With MS2, we obtain for Sn2PbCaO6 in P4/mmm, no. 123 a formation energy of -1.95 eV/atom.
Calculations on Bi2Te in P4/nmm, no. 129 with PBE+D3(BJ) yield a formation energy of 0.05 eV/atom.
With PBE+D3(BJ), we obtain for TaBiTe4 in P-6m2, no. 187 a formation energy of -0.09 eV/atom.
With PBE+D3, we obtain for Se3As2S11 in P-1, no. 2 (remark: doubtful: it includes the strain energy of another functional's geometry) a formation energy of 0.19 eV/atom.